With ωB97M-V//r²SCAN+rVV10, we obtain for the reaction N-H* + Ru(tmm)(CO)3 → N-Ru(CO)3(tmm·H)* (Ru(tmm)(CO)3 = tricarbonyl(trimethylenemethane)ruthenium) at a full inhibitor layer of butanoic acid (bound by nPrCOOH + NH2* → C4H7O2* + NH3; 4.3 per nm²), less one molecule per cell, on amorphous Si3N4 film surface with NH2 and NH site densities of 4.3 and 4.3 nm⁻², respectively (1.16 nm² cell) (remark: not checked against measurements; its edge-sharing tetrahedra may be unusually reactive; one patch of a glass that a learned potential made; the slab has a lower form) a reaction energy (from the separated reactants to the adsorbed products) of 1.08 eV.

Calculations on CH2NH on a C54 TiSi2(131) surface terminated by both Si and Ti atoms (indexed with a < b < c) with rev-vdW-DF2 yield a zero-point energy change on adsorption of 0.09 eV, a net Bader charge on the adsorbate of -1.36 e, a work function change on adsorption (one adsorbate per 1.11 nm²) of -0.40 eV and a highest harmonic wavenumber of the adsorbate of 3343 cm-1.

Calculations on the reaction HiPr-amd* → iPr-amd* + H* on Si-terminated CoSi2(111) (HiPr-amd: N,N'-diisopropylacetamidine, iPr-amd: N,N'-diisopropylacetamidinate) with rev-vdW-DF2 (remark: this method missed its lab check; the barrier may be too low, as DFT didn't follow the whole path) yield an activation barrier from the adsorbed reactant of 0.88 eV and an energy of the transition state relative to the gas-phase reactant of -0.68 eV.

Calculations on an O vacancy near the interface of amorphous HfO2 on amorphous InGaZn4O7 (0.8 Å into the amorphous HfO2 from interface 2, at a site bonded to 3 Hf) with r²SCAN (remark: one site in one model; shallow levels aren't counted; the defect moves or rebonds away from this site; a lower structure may be missing) yield a stable charge across the gap of amorphous InGaZn4O7 of 2 e.

Calculations on InGaZnO4 (R3m) with Nb on 25% of the In sites (3.1×10²¹ cm⁻³) (crystal with Ga and Zn in separate layers, periodic array of neutral dopants, at the undoped r2SCAN lattice, site symmetry 3m, no spin-orbit coupling) with HSE06 on r²SCAN geometries (remark: not checked against measurements; another form is close in energy, and other methods may prefer it; its carriers are neither clearly free nor bound) yield a mean energy of the second-lowest majority-spin Nb d level in the conduction band (above the valence band edge) of 4.62 eV, a bottom of the second-lowest majority-spin Nb d level in the conduction band (above the valence band edge) of 4.34 eV, a top of the second-lowest majority-spin Nb d level in the conduction band (above the valence band edge) of 4.80 eV, a filling of the second-lowest majority-spin Nb d level in the conduction band of 34 % and a share on Nb of the second-lowest majority-spin Nb d level in the conduction band of 74 %.

With B2GP-PLYP-D3(BJ)//ωB97X-D3(BJ), we obtain for gaseous ZrCpH2⁻ (triplet, anion of: (cyclopentadienyl)dihydridozirconium) (remark: the singlet is spin-contaminated, so the true gap may differ much) an electronic energy of the singlet relative to the triplet of 0.13 eV.

With PBE0-D3(BJ)//ωB97X-D3(BJ), we obtain for the bimolecular gas-phase abstraction step H + MoBr4 → MoBr3 + HBr (remark: the same calculation in ωB97M-V missed its lab check on activation energies) an activation enthalpy at 298 K (from separated reactants, quartet path) of 2.0 kJ/mol.

With PBE0-D3(BJ)//ωB97X-D3(BJ), we obtain for the gas-phase dissociation RhMeF2 → RhMeF + F (remark: not checked against measurements) a bond dissociation energy at 0 K of 4.02 eV.

With DFT-LDA, we obtain for zinc blende GaN doped with 25% Yb on the cation sites (stress-free, one quasi-random Ga36Yb12N48 cell) (remark: not checked against measurements) a lattice constant a of 4.610 Å.

With DD-PBE0 on HSE06 geometries, we obtain for the O vacancy in monoclinic hafnium(IV) oxide (charge -2, spin 1, on the O site with 4 Hf at a mean 2.20 Å, about C1 symmetry, nucleus: Hf with 6 O at 2.09 to 2.25 Å, 3.25 Å from the atom with the most spin) (remark: hardly checked against measurements for such a metal; the ground state is unsure; the orbital term is left out, and may be large; the isotropic part lacks core polarization) an isotropic ¹⁷⁷Hf hyperfine coupling a of -5.26 MHz and an axial ¹⁷⁷Hf hyperfine coupling b (A∥ = a + 2b) of 3.31 MHz.

Calculations on Ir on Si's site in alpha-quartz SiO2 in P3221 with DD-RSH-CAM yield a distance from the Ir atom to its nearest neighbour, O (charge -1) of 1.93 Å, a displacement of the Ir atom from the lattice site (charge -1) of 0.04 Å, a distance from the Ir atom to its nearest neighbour, O (charge -2) of 1.98 Å, a displacement of the Ir atom from the lattice site (charge -2) of 0.13 Å, a distance from the Ir atom to its nearest neighbour, O (charge -4) of 2.08 Å and a displacement of the Ir atom from the lattice site (charge -4) of 1.18 Å.

With GGA-PBEsol, we obtain for rutile TiO2 codoped with 1 Al_Ti and 1 F_O per 8 f.u. (lowest arrangement found, (110) film at 0% biaxial strain, space group Cm) (remark: not checked against measurements) a strain energy relative to the stress-free cell of 0.0 meV per formula unit and a mean in-plane stress (positive if tensile) of 0.0 GPa.